Calculated properties

## La4YGa5 (space group P4/mmm), (110) surface, 5.2 Å film
AM05 results
remark: doubtful: it includes the strain energy of another functional's geometry
surface energy σ: 0.99 J m⁻²

## ZrAuCu4 (space group F-43m, cubic), neutral Au antisite on the Cu site, 24-site supercell, all Δμ = 0 relative to the elemental phases
GGA-PBEsol results
defect formation enthalpy ΔHf: 0.13 eV